Calculated properties

Pb3ZnSTe2Se [Pm, No. 6] by LDA (VWN) (remark: doubtful: it includes the strain energy of another functional's geometry) => energy of mixing from Pb3ZnSTe3 and Pb3ZnSSe3 in the Amm2 structure 16.29 meV/atom